Simulation summary

low-density a-InGaZnO4 (ρ = 5.24 g/cm³), O atom (bonded to 2 In, 1 Ga and 1 Zn; to 2 In and 1 Zn without the defect; 3.58 Å from the defect) at interstitial H (charge +1; as a hydroxyl; nearest metals Zn at 2.4 Å, Zn at 2.4 Å, In at 2.7 Å, In at 2.7 Å and In at 2.7 Å)
functional: HSE06 on r2SCAN geometries
remark: such values missed their lab check; a learned potential made the glass; the sign means little, as η is near 1
¹⁷O QCC (C_Q): -2.98 MHz

In-Ga-Zn oxide (amorphous, 5:1:6 metal atomic ratio), O atom (neighbours Zn at 2.01 Å (which has 4 O), Zn at 2.04 Å (4 O), Zn at 2.06 Å (4 O), In at 2.08 Å (4 O); 2.42 Å from the defect) at an O vacancy holding one H (charge +1; as H on metal; the missing O was bonded to 2 In and 2 Zn; nearest metals Zn at 2.0 Å, In at 2.3 Å, Zn at 2.4 Å, In at 2.5 Å and Zn at 2.9 Å)
functional: r2SCAN
remark: such values missed their lab check; a learned potential made the glass; the sign means little, as η is near 1
¹⁷O QCC (C_Q): -2.73 MHz
asymmetry parameter of the nuclear quadrupole interaction: 0.92

amorphous In-Ga oxide (In:Ga = 1:1), O atom (bonded to 3 Ga at 1.82 to 1.93 Å), defect-free, quenched sample 1
functional: r2SCAN with semicore states
remark: such values missed their lab check; a learned potential made the glass
¹⁷O QCC (C_Q): 5.28 MHz

In-Ga-Zn oxide (amorphous, 5:1:3 metal atomic ratio), O atom (bonded to 3 In and 1 Zn; 2.70 Å from the defect) at interstitial H (charge -1; as H on metal; nearest metals Zn at 1.7 Å, Zn at 1.8 Å, Zn at 1.9 Å, In at 3.3 Å and In at 3.3 Å)
functional: HSE06 on r2SCAN geometries
remark: such values missed their lab check; a learned potential made the glass; usually not the lowest form at this charge
¹⁷O QCC (C_Q): 2.32 MHz

amorphous ternary oxide containing gallium and zinc in a mole ratio of 2 to 1, O atom (bonded to 2 Ga and 1 Zn at 1.81 to 1.94 Å), defect-free, quenched sample 2
functional: LAK on r2SCAN geometries
remark: such values missed their lab check; a learned potential made the glass
¹⁷O QCC (C_Q): 4.99 MHz

In-Ga-Zn oxide (amorphous, 2:2:1 metal atomic ratio), O atom (bonded to 3 In and 1 Ga at 1.87 to 2.44 Å), defect-free, quenched sample 4
functional: r2SCAN
remark: such values missed their lab check; a learned potential made the glass
¹⁷O QCC (C_Q): 2.63 MHz
asymmetry parameter of the nuclear quadrupole interaction: 0.44

amorphous In-Ga oxide (In:Ga = 1:2), O atom (bonded to 2 In and 1 Ga; 3.23 Å from the defect) at an O vacancy (charge 0; the missing O was bonded to 4 In; nearest metals In at 1.9 Å, In at 2.1 Å, In at 2.2 Å, Ga at 3.3 Å and In at 3.6 Å)
functional: r2SCAN
remark: such values missed their lab check; a learned potential made the glass
¹⁷O QCC (C_Q): 5.09 MHz
asymmetry parameter of the nuclear quadrupole interaction: 0.49

In-Ga-Zn oxide (amorphous, 1:1:2 metal atomic ratio), O atom (bonded to 1 In and 3 Zn at 1.96 to 2.12 Å), defect-free, quenched sample 5
functional: HSE06 on r2SCAN geometries
remark: such values missed their lab check; a learned potential made the glass
¹⁷O QCC (C_Q): 4.15 MHz